PBEsol predicts that Mo4GaC2P in P-6m2 has a reflectivity R(λ = 589 nm) of 55.46 %, a refractive index at 589 nm of 2.834, an extinction coefficient at 589 nm of 3.279, a refractive index at 193 nm of 2.229 and an extinction coefficient at 193 nm of 2.770. HSE06 gives CaSbO3 in R-3 (+3% shear strain between [11-20] and [0001]) a reflectivity R(λ = 589 nm) of 14.54 %, a refractive index at 589 nm of 2.233, an extinction coefficient at 589 nm of 0.000, a refractive index at 193 nm of 2.314 and an extinction coefficient at 193 nm of 0.737. r2SCAN-L predicts that tetragonal RhZrHf4 in P4/mmm, #123 ([001] axis strained uniaxially by +1%) has a reflectivity R(λ = 589 nm) of 52.59 %, a refractive index at 589 nm of 3.213, an extinction coefficient at 589 nm of 3.059, a refractive index at 193 nm of 1.285 and an extinction coefficient at 193 nm of 2.230. r2SCAN predicts that orthorhombic CdSiAs2 in Ama2, #40 has a reflectivity R(λ = 589 nm) of 32.45 %, a refractive index at 589 nm of 3.471, an extinction coefficient at 589 nm of 0.752, a refractive index at 193 nm of 1.430 and an extinction coefficient at 193 nm of 2.385. PBEsol predicts that orthorhombic CuRhHf4 in Cmmm, #65 has a reflectivity R(λ = 589 nm) of 60.51 %, an extinction coefficient at 589 nm of 3.895 and a refractive index at 193 nm of 1.331. MS0 gives orthorhombic PbHgAg2S2Te2 in Aem2, #39 a reflectivity R(λ = 589 nm) of 29.20 %, an extinction coefficient at 589 nm of 1.173, a refractive index at 193 nm of 1.649 and an extinction coefficient at 193 nm of 1.758. HSE06 predicts that orthorhombic SrO2 in Pnma, #62 (under biaxial strain of -1.6% in the (001) plane) has a reflectivity R(λ = 589 nm) of 6.363 %, a refractive index at 589 nm of 1.675, an extinction coefficient at 589 nm of 0.000, a refractive index at 193 nm of 1.839 and an extinction coefficient at 193 nm of 0.156. PBEsol gives rhombohedral AgSbSn in R-3m, #166 a reflectivity R(λ = 589 nm) of 83.63 %, a refractive index at 589 nm of 1.163, an extinction coefficient at 589 nm of 4.872, a refractive index at 193 nm of 0.671 and an extinction coefficient at 193 nm of 1.954. r2SCAN gives trigonal Ni3Hf2Si4 in P-3m1, #164 a reflectivity R(λ = 589 nm) of 48.95 %, a refractive index at 589 nm of 3.816, an extinction coefficient at 589 nm of 2.589, a refractive index at 193 nm of 1.705 and an extinction coefficient at 193 nm of 2.801. r2SCAN+rVV10 gives SnC6Si in Amm2 (-1% uniaxial strain along [010]) (remark: doubtful: the k-mesh, or the interpolation on it, may be too coarse) a reflectivity R(λ = 589 nm) of 14.43 %, a refractive index at 589 nm of 1.674 and an extinction coefficient at 589 nm of 0.821. PBEsol gives TiAgAl3 in P3m1 a reflectivity R(λ = 589 nm) of 42.51 %, a refractive index at 589 nm of 2.989, an extinction coefficient at 589 nm of 2.210, a refractive index at 193 nm of 0.727 and an extinction coefficient at 193 nm of 2.228. r2SCAN predicts that rhombohedral AgMg2O6Cl in R3, #146 has a reflectivity R(λ = 589 nm) of 14.71 %, a refractive index at 589 nm of 1.469, an extinction coefficient at 589 nm of 0.891, a refractive index at 193 nm of 1.811 and an extinction coefficient at 193 nm of 0.343.